Simulation summary

[WC] CdI2, sheet: valence band maximum below the vacuum level = 6.27 eV
[GGA-PBE] Mo2S3Se, sheet, +2% biaxial strain in its plane (remark: doubtful): valence band maximum below the vacuum level = 5.88 eV
[HSE06@PBE] PbTe, sheet, on the lattice of SnTe: valence band maximum below the vacuum level = 4.32 eV
[PBE+D3(BJ)] gallium telluride, 2D slab: valence band maximum below the vacuum level = 5.32 eV
[GGA-PBE] ZrSnS₄, 2D slab, +2% in-plane uniaxial strain perpendicular to the shortest lattice vector, other dimensions fixed: valence band maximum below the vacuum level = 6.59 eV
[PW91] GaSBr, 2D slab, at the lattice parameters of CrSBr: valence band maximum below the vacuum level = 5.97 eV
[LAK] GeBi2Te4, sheet (remark: doubtful): valence band maximum below the vacuum level = 5.17 eV
[LAK] bismuth triiodide, 2D slab: valence band maximum below the vacuum level = 6.85 eV
[HSE] vanadium diselenide, 2D slab, strained +2% along both in-plane axes (remark: doubtful: the run may have ended in a false, metastable or unconverged electronic or spin state): valence band maximum below the vacuum level = 6.30 eV
[WC] zirconium disulfide, 2D slab, uniaxial ε = +0.75% along the shortest lattice translation: valence band maximum below the vacuum level = 6.30 eV
[PW91] GeSb2SeTe3, sheet, -1.2% biaxial strain in its plane (remark: doubtful): valence band maximum below the vacuum level = 4.84 eV
[GGA-PBEsol] Sb2S3, sheet, +1.5% biaxial strain in its plane: valence band maximum below the vacuum level = 5.43 eV
[HSE06@PBE] indium monoselenide, 2D slab: valence band maximum below the vacuum level = 6.43 eV
[GGA-PBEsol] lead(II) oxide, 2D slab: valence band maximum below the vacuum level = 4.76 eV
[DFT-LDA] CrMoO₆, 2D slab, strained -1% along both in-plane axes (remark: doubtful): valence band maximum below the vacuum level = 8.66 eV
[HSE06@PBE] InGaS2, sheet (remark: doubtful): valence band maximum below the vacuum level = 6.75 eV
[HSE] W₃S₅Te, 2D slab, strained +1.5% along both in-plane axes (remark: doubtful): valence band maximum below the vacuum level = 5.50 eV
[LAK] InGaSe₂, 2D slab (remark: doubtful): valence band maximum below the vacuum level = 6.15 eV
[GGA-PBE] Pb2SSe, sheet (remark: doubtful): valence band maximum below the vacuum level = 4.32 eV
[rev-vdW-DF2] WO2, sheet: valence band maximum below the vacuum level = 6.90 eV
[HSE06@PBE] GaSe, sheet, +1% biaxial strain in its plane: valence band maximum below the vacuum level = 6.25 eV
[GGA-PBE] Pt3SeS5, sheet (remark: doubtful): valence band maximum below the vacuum level = 6.34 eV
[GGA-PBE] Sn₂SSe, 2D slab, uniaxial ε = +2.4% along the shortest lattice translation (remark: doubtful): valence band maximum below the vacuum level = 4.33 eV
[r²SCAN] PbMnCl2I2, sheet: valence band maximum below the vacuum level = 6.30 eV